Computed values

PET-MAD-S 1.6 (machine-learned potential) predicts that AsBa₂Cu₂F₂Sb in P4mm has a volume of 22 Å³ per atom. rMS-RPBEl gives Mn3Al5 in P4/mmm a volume of 13 Å³ per atom. DFT (r2SCAN) predicts that Ti2Au2AlTl in P-4m2 has a volume of 20 Å³ per atom. DFT (r2SCAN) gives C₃Hf₅TaV in P3m1 (at 4.5 gigapascals) a volume of 16 Å³ per atom. DFT (r2SCAN) predicts that AlS₄W in C2/m has a volume of 19 Å³ per atom. DFT (r2SCAN) gives Ge₅Se₅SnTe in P2/m a volume of 24 Å³ per atom. r2SCAN+rVV10 predicts that As₃BiGaIn₃ in P4/mmm has a volume of 24 Å³ per atom. PET-OMAD-S (machine-learned potential) gives GeSSe in I212121 a volume of 25 Å³ per atom.